Compound & System & Method & Remark & Result \\
\hline
adsorbed NH3 on N/Ti-terminated TiN(100) & - & detailed balance with unit sticking on RPBE//rev-vdW-DF2 & the same calculation in rev-vdW-DF2 missed its lab check on binding energies & log10 of the desorption rate constant in s⁻¹ (200 °C) 12.2; log10 of the desorption rate constant in s⁻¹ (300 °C) 12.7; log10 of the desorption rate constant in s⁻¹ (400 °C) 13.0 \\
AlN (aluminum nitride) & diffusion of aluminum-site indium via aluminum vacancies, path: the lowest for long-range travel within one plane, charge -3 & HSE06 & not checked against measurements & migration barrier 2.40 eV \\